## MnP-type nickel monogermanide, (011) facet
learned potential, on a structure that it relaxed and DFT didn't results
E_ads of CO (MLIP energy and geometry, no DFT relaxation): -0.78 eV

## MgRhGa2 (space group P21/c), (011) surface
learned potential, on a structure that it relaxed and DFT didn't results
E_ads of CO (MLIP energy and geometry, no DFT relaxation): -1.36 eV